Simulation summary

According to DFT-HSE06, a BaNi₃V₂O₈(OH)₂(011̄2) slab in No. 166 (H termination above half a layer of Ni and O, from the bulk band edges) has a VBM depth below vacuum of 6.14 eV. At the DFT-r2SCAN level, a Zr₃TiO(111) slab in No. 221 (O termination above Zr₃Ti) shows a vacuum work function of 4.10 eV. At the DFT-r2SCAN level, a Sr₂YSbO₆(112̄0) slab in No. 148 (O termination above O and O, from the bulk band edges) shows a VBM depth below vacuum of 6.43 eV. At the r2SCAN with HSE06 band edges level, Cl on O's site in La3YO6 in R-3 (site 18f at 0.03 0.21 0.41, in the growth that favours it most) shows a formation energy with the Fermi level at midgap of -0.27 eV. At the r2SCAN+rVV10 with HSE06 band edges level, an oxygen vacancy in HfMo₂O₈ in No. 163 (12i site at (0.16, 0.5, 0.13)) (remark: further charges may be stable) shows a no. of unpaired electrons for defect charge +2 of 0.00 and a no. of unpaired electrons for defect charge +1 of 1. At the r2SCAN+rVV10 level, a Cs₂AgBiBr₆(100) slab in No. 225 (AgBiBr₄ termination above Cs₂Br₂ and, on the other side, Cs₂Br₂ termination above AgBiBr₄) shows a surface energy averaged over both terminations of 0.26 J m-2 and a mean direction-averaged surface stress (tensile positive) of 0.3 N/m. According to DFT-HSE06, an oxygen vacancy in AlTaO₄ in No. 12 (4i site at (0.14, 0, 0.03)) (remark: further charges may be stable) has a (2+/+) charge transition level above the VBM of 4.03 eV, a (2+/+) charge transition level below the CBM of 1.71 eV, a (+/0) charge transition level above the VBM of 4.20 eV, a (+/0) charge transition level below the CBM of 1.54 eV, a (0/-) charge transition level above the VBM of 5.11 eV and a (0/-) charge transition level below the CBM of 0.63 eV. According to r2SCAN+rVV10, a cubic BaCl₂(110) slab in No. 225 (BaCl₂ termination above BaCl₂) has a calculated surface electronic gap of 5.44 eV. At the r2SCAN+rVV10 with HSE06 band edges level, an oxygen vacancy in PtO₂ in No. 186 (Wyck. 2a, frac. coords. 0 0 0.11) shows a no. of unpaired electrons for defect charge 0 of 0.00, a no. of unpaired electrons for defect charge -1 of 1 and a no. of unpaired electrons for defect charge -2 of 2. According to DFT-HSE06, an OsBr₄(010) slab in No. 61 (half a layer of Br termination above half a layer of Br and Os, from the bulk band edges) has a VBM depth below vacuum of 6.62 eV. According to DFT-r2SCAN, a Fe₅Co(130) slab in No. 65 (3 Fe termination above Fe₂Co) has a vacuum work function of 3.71 eV. According to DFT-r2SCAN, Ar migration by the interstitial mechanism in SiGe (ordered zinc-blende, charge 0) has a migration barrier in all three dimensions of 1.36 eV. According to DD-RSH-CAM, a terbium dopant on a sodium site in K₄Na₂Si₆O₁₅ in No. 15 (remark: further charges may be stable; 4f levels left out) has a (2+/+) charge transition level above the VBM of 6.99 eV and a (2+/+) charge transition level below the CBM of 2.04 eV. At the r2SCAN with HSE06 band edges level, an oxygen-on-phosphorus antisite defect in LaZnPO in No. 129 shows a (+/-) charge transition level above the VBM of 1.12 eV and a (+/-) charge transition level below the CBM of 0.31 eV. At the r2SCAN+rVV10 level, NiTeSe4 in C2/m shows a shortest Ni–Se bond length of 2.43 Å and a shortest Te–Se bond length of 2.78 Å. According to r2SCAN with HSE06 band edges, a fluorine dopant on an oxygen site in klebelsbergite (Sb₄O₄(SO₄)(OH)₂) (Wyck. 4a, frac. coords. 0.12 0.49 0.59) (remark: further charges may be stable) has a ZPL for capture of a valence-band hole (initial charge state -1) of 2.77 eV, a reorganisation energy λ for hole capture by a centre of charge -1 of 1.47 eV, a mean phonon energy ħω for hole capture at q = -1 of 41 meV, a classical hole capture barrier from the configuration coordinate diagram (initial charge -1) of 0.28 eV, a luminescence peak if a centre of charge -1 captures a hole radiatively of 1.29 eV and a FWHM at 300 K of the luminescence from hole capture by a centre of charge -1 of 0.71 eV. At the DFT-r2SCAN level, an AgSbTeO₆(0001) slab in No. 163 (half a layer of Ag termination above 3 O) shows an average surface stress (f_xx + f_yy)/2 (positive in tension) of -0.6 N/m. At the DFT-r2SCAN level, a CaIr₂B₂(001) slab in No. 70 (Ir termination above CaB₂) shows a surface energy per unit area of 2.08 J m-2. According to DFT-r2SCAN, the (001) surface of Ba5Ru2O9(O2) in C2/c (ending in half a plane of O over Ba and O) has a local magnetic moment of the topmost Ru atoms of 1.42 Bohr magnetons. According to DFT-r2SCAN, an AlVO₄(001) slab in No. 12 (2 O termination above Al) has a surface energy per unit area of 0.60 J m-2. According to r2SCAN with HSE06 band edges, a cadmium-on-copper antisite defect in tetragonal Cu₂CdGeSe₄ (in the growth environment that most promotes this defect) (remark: further charges may be stable) has a formation energy with the Fermi level at midgap of 0.31 eV. At the DFT-r2SCAN level, Zn₂SeS in No. 115 shows a V/N of 21.1 Å³ per atom. According to DFT-r2SCAN, a Cu₄CdZnSn₂S₈(001) slab in No. 111 (half a layer of Cu termination above 2 S and ZnSn, from the bulk band edges) has a CBM depth below vacuum of 4.61 eV. According to DFT-r2SCAN, a β1-Ni₃Si(110) slab (half a layer of NiSi termination above 2 Ni) has a Ni surface-atom displacement along the outward normal, referenced to the slab center of -0.07 Å and a Si surface-atom displacement along the outward normal, referenced to the slab center of -0.20 Å. According to DFT-HSE06, O on P's site next to S on P's site in zinc-blende InP in F-43m (remark: the host may rearrange around O_P–S_P(0); shallow levels aren't counted) has a lowest stable charge state of 0 e. According to DFT-r2SCAN, a MgVN₂(101̄) slab in No. 13 (MgVN₂ termination above MgVN₂) has an average surface stress (f_xx + f_yy)/2 (positive in tension) of 4.3 N/m. At the DFT-r2SCAN level, a Co₄Ni₃(001) slab in No. 71 (half a layer of Ni termination above Co, Ni, Co and Co) shows a Ni surface-atom displacement along the outward normal, referenced to the slab center of -0.10 Å. At the r2SCAN+U level, a BaZnMnF₆(112̄0) slab in No. 149 (F termination above F and F) shows a F surface-atom displacement along the outward normal, referenced to the slab center of -0.30 Å. According to r2SCAN+rVV10, hole self-trapping in HgCdTe₂ in No. 115 (remark: no self-trapped carrier was found) has an energy gain upon self-trapping of 0.00 eV. According to r2SCAN with HSE06 band edges, a potassium dopant on a barium site in Ba₂Sc₂(B₂O₅)(BO₃)₂ in No. 15 (in the growth environment that most promotes this defect) (remark: further charges may be stable) has a formation energy with the Fermi level at midgap of -0.06 eV. At the DFT-r2SCAN level, a VSbO₅(111̄) slab in No. 15 (half a layer of Sb termination above O) shows a height of occupied surface states above the valence-band maximum (VBM) of 0.48 eV and an average surface stress (f_xx + f_yy)/2 (positive in tension) of -0.1 N/m. At the DFT-HSE06 level, a random alloy of CuAl0.9Sc0.1O2 in P63/mmc shows a calculated E_gap with SO coupling of 3.49 eV, a calculated minimum direct band gap of 3.83 eV and a calculated bowing constant of the band gap of 0.60 eV.